DFT results

r2SCAN+rVV10 run on ferroelectric Pca2_1 Hf0.5Zr0.5O2(001) film sandwiched between Ti-terminated TiN(111) electrodes under short-circuit conditions, 8 cation planes thick, ordered alloy, rock-salt TiN strained to fit the film, abrupt single-domain model, polarization counted from cubic fluorite, with 1/2 O removed and 1/2 N added for each outermost cation at its top interface, polarized away from the top interface, at the interface that the polarization points toward (remark: not checked against measurements; the film became distorted at an interface; the film reconstructed here) finished: areal density of O(film)–Ti(electrode) contacts = 22.7 per nm², minimum d(O–Ti) across the interface (film O, electrode Ti) = 2.09 Å, average O(film)–Ti(electrode) contact distance = 2.18 Å, areal density of Hf(film)–Ti(electrode) contacts = 12.6 per nm², minimum d(Hf–Ti) across the interface (film Hf, electrode Ti) = 2.86 Å, average Hf(film)–Ti(electrode) contact distance = 3.27 Å
DFT-r2SCAN run on Na at an Ta site in a-Ru37Ta37N26, averaged over the different sites (remark: not checked against measurements; a learned potential made the glass; only 1 site gave a value; sites were chosen for an easy hop of the host's atom) finished: binding energy to a neighboring Ta vacancy (positive = attractive) = -0.33 eV, ΔQ relative to Ta self-diffusion (ΔE_m − E_b, vacancy mechanism, E_b > 0 for attraction) = -0.69 eV